Calculated properties

| formula | symmetry | case | functional | remark | formation energy [eV] |
|---|---|---|---|---|---|
| alpha-WP2 | - | neutral C in an interstitial position, W-rich limit, 36-atom supercell | PET-OMat-S (machine-learned potential) | - | 3.24 |
| CdZn5S6 | R3, no. 146 | neutral Li in an interstitial position, 24 atoms per supercell, pure elements as reference | PET-OMat-S (machine-learned potential) | - | 0.16 |
| Sr3Al2Hf3O12 | R3, no. 146 | neutral vacant O site (site 3 of 4), 40 atoms per supercell, pure elements as reference | DFT (r2SCAN) | - | 6.84 |
| Cd7S3SeTe3 | R3m | neutral Cd vacancy (site 7 of 7), 42-atom cell, from the pure elements | DFT (r2SCAN) | - | 3.85 |
| Pb5STe4 | C2/m, no. 12 | neutral vacant Pb site (site 2 of 3), 30 atoms per supercell, pure elements as reference | DFT (r2SCAN) | - | 2.25 |
| Mn3Fe8Si5 | Pm-3m, no. 221 | neutral vacant Si site (site 3 of 3), 32 atoms per supercell, pure elements as reference | r2SCAN+rVV10 | doubtful | 3.65 |
| NbPd14Ag | P4/mmm, no. 123 | neutral antisite Nb on the Pd sublattice (site 5 of 5), 32 atoms per supercell, pure elements as reference | DFT (PBEsol) | - | -1.68 |
| MnCr2WO8 | Cmmm, no. 65 | neutral vacant O site (next to 2 Cr and 1 Mn), 24 atoms per supercell, pure elements as reference | DFT (r2SCAN) | not the ground state | 3.62 |